Computed values

We ran HSE on tetragonal magnesium arsenide (Mg3As2) in I4_1/acd and found that its computed band gap is 1.93 eV. Experiment gives Mg3As2 (cubic, Ia-3) a band gap of 2.6 eV.
When cubic YRhTe in F-43m is calculated with HSE, the computed band gap is 0.89 eV.
When orthorhombic Cs3VTe3Se in Pnma is calculated with HSE, the computed band gap is 1.75 eV.
When monoclinic Ba2InSb3Te in Cm is calculated with HSE, the computed band gap is 0.48 eV.
We ran HSE on rhombohedral MgAs2Te2Se2 in R-3m and found that its computed band gap is 1.07 eV.
We ran HSE on orthorhombic Na3Au5S4 in Ccc2 and found that its computed band gap is 3.05 eV.
When rhombohedral ZnPtO3 in R-3 is calculated with HSE, the computed band gap is 3.31 eV.
We ran HSE on rhombohedral KYHf3CN4 in R-3m and found that its computed band gap is 0.90 eV.
When trigonal CuCd2Se2I in P3m1 is calculated with HSE, the computed band gap is 1.37 eV.
When hexagonal LiMo3O6 in P6_322 is calculated with HSE, the computed band gap is 0.00 eV.
We ran HSE on pyrochlore Y2Ti2O7 in Fd-3m and found that its computed band gap is 4.50 eV.
We ran HSE on monoclinic bismuth(III) carbonate (Bi2(CO3)3) in Cm and found that its computed band gap is 4.35 eV.